Calculated properties

Crystal & Space group & System & Functional & Remark & Result \\
\hline
rhodium (100) surface, bare before adsorption, with 0.9 × 10¹⁴ H atoms/cm² adsorbed & - & reaction 1/2 H2(g) → H(surface), A = 1.15 nm² per surface cell & RPBE//r2SCAN+rVV10 & r2SCAN+rVV10 missed its lab check & mean energy of reaction for building up this coverage from zero -0.34 eV \\
one H2 molecule on free-standing pristine monolayer 1H-WS2 & - & dissociated and chemisorbed & r2SCAN+rVV10 & bonds of the sheet break open; one such state, which may not be the lowest & theoretical electronic bandgap at the Gamma point (periodic sheet, 81 atoms) 1.02 eV \\
amorphous Ga-Zn oxide (Ga:Zn = 1:1) & - & O atom (bonded to 1 Ga and 3 Zn; 3.90 Å from the defect) at interstitial H (charge -1; as H on metal; nearest metals Ga at 1.6 Å, Zn at 2.2 Å, Ga at 2.5 Å, Zn at 2.9 Å and Zn at 3.0 Å) & LAK on r2SCAN geometries & such values missed their lab check; a learned potential made the glass; usually not the lowest form at this charge & oxygen-17 quadrupolar coupling C_Q 2.34 MHz \\
molybdenum & Im-3m & substitutional-interstitial Ta-C pair (Ta on the Mo site), supercell size: 108 sites & RPBE on rescaled r2SCAN geometries & not checked against measurements; only an order of magnitude, with no vibrational entropy & base-10 logarithm of the mass-action constant for pair formation at 100 °C (dilute solution, concentrations per host atom) 2.6; base-10 logarithm of the mass-action constant for pair formation at 400 °C (dilute solution, concentrations per host atom) 1.8 \\
aqueous acid attack by H3O⁺ on cluster-modeled SnO (Sn(OH)-OSnOH) with hydrolytic Sn-O bond rupture & - & 3 more waters included explicitly, 1 mol dm⁻³ etchant, proceeds by hydrolysis & r2SCAN-D4/SMD//B3LYP-D4 & this method missed its lab check; includes the metal's uptake of water; the metal may hold too few waters; forms with a further bridge, which can be much lower, were left out & Gibbs free energy of association of the separated reactants into the reactant complex at 25 °C -115.2 kJ/mol; product-complex free energy at 25 °C, referenced to the free reactants -103.9 kJ/mol \\
Si3Ge:Te (P-4m2, [Te] = 3.8×10²⁰ cm⁻³, 3.12% of Ge sites) & - & neutral dopants arranged periodically in an ordered alloy, fixed undoped r2SCAN cell, without spin-orbit interaction & r2SCAN meta-GGA & not checked against measurements & impurity scattering potential for electrons (rms matrix element times cell volume) at q = 0.57 Å⁻¹ and 0.21 eV from the conduction band edge 46 eV Å³ \\
a-InGaO (In:Ga = 1:1) & - & In atom (with a share of the trapped electrons; neighbours O at 2.07, 2.14, 2.15 and 2.61 Å; nearest metal Ga at 2.65 Å; 1.69 Å from the defect) at an O vacancy with one H 3.2 Å away (charge -1; as H on metal; the missing O was bonded to 1 In and 2 Ga; the metals nearest to the vacant site are In at 1.7 Å, Ga at 1.7 Å, Ga at 2.2 Å, Ga at 2.6 Å and Ga at 3.5 Å) & LAK on r2SCAN geometries & such values missed their lab check, which had only other elements; a learned potential made the glass; metals trap two of the electrons, and in HSE06 such forms are almost never as stable as charge +1; includes a lasting rearrangement of the glass & ¹¹⁵In nuclear quadrupole coupling constant (C_Q) -242 MHz; electric field gradient asymmetry parameter 0.34 \\
baddeleyite-type hafnium oxide & - & As_Hf, defect charge +1, concentration 1e20 cm⁻³, carrier-phonon scattering not included & r2SCAN + T-matrix and Boltzmann transport & this method missed its lab check on dopants that give free carriers; the defect's scattering is probably a little low; the host's anharmonic force constants fit less well than usual & mean phonon-defect scattering rate at 1.5 THz (force-constant perturbation only) 2.0 ns⁻¹; mean phonon-defect scattering rate at 2 THz (force-constant perturbation only) 9.6 ns⁻¹; mean phonon-defect scattering rate at 3 THz (force-constant perturbation only) 63 ns⁻¹; mean phonon-defect scattering rate at 4 THz (force-constant perturbation only) 65 ns⁻¹; mean phonon-defect scattering rate at 6 THz (force-constant perturbation only) 78 ns⁻¹; mean phonon-defect scattering rate at 8 THz (force-constant perturbation only) 120 ns⁻¹ \\
β-silicon nitride & - & Ti_Si–H_i center, overall spin moment 1 μB when the defect charge is 0, 0 μB when it is -1, metastable arrangement when it is 0 & HISS & a lower electronic state was found; one vibration describes it poorly; such barriers missed their lab check, and real ones can be far lower & classical thermal barrier for electron capture from the 1D configuration-coordinate model, starting charge state 0 0.01 eV; ΔEb for e⁻ capture (Marcus), initial charge state 0 0.03 eV; classical activation energy for hole capture at charge -1, from the CC diagram 0.10 eV; Marcus hole-capture barrier, q = -1 0.01 eV \\
a-InGaZnO (In:Ga:Zn = 10:1:1) & - & O atom (neighbours Zn at 2.12 Å (which has 4 O), In at 2.15 Å (5 O), In at 2.15 Å (6 O), In at 2.18 Å (5 O)), quenched structure 7, no defects & LAK ΔSCF on r2SCAN geometries & not checked against measurements; a learned potential made the glass & O 1s BE shift vs. mean O BE of the defect-free film 0.31 eV \\
gallium arsenide & - & B_Ga–Zn_Ga center, charge -1, Cs symmetry, local vibrational mode: the 2nd highest of 3 & r2SCAN meta-GGA & - & KE(defect B)/KE(mode) 0.94; modal KE fraction (As neighbour, 2.17 Å from defect B) 0.02; vibration angle of the defect's B atom from a ⟨100⟩ direction 14 deg \\
rutile SnO2 & P42/mnm & Pd on Sn's site, charge -1, spin 1/2, about C2h symmetry, nucleus: Sn with 6 O at 2.00 to 2.08 Å, 3.19 Å from the atom with the most spin, mean of 2 alike & DD-PBE0 on HSE06 geometries & the isotropic part lacks core polarization & ¹¹⁹Sn isotropic hyperfine parameter 91.4 MHz; anisotropic part (A∥ − a)/2 of the ¹¹⁹Sn hyperfine interaction -5.73 MHz \\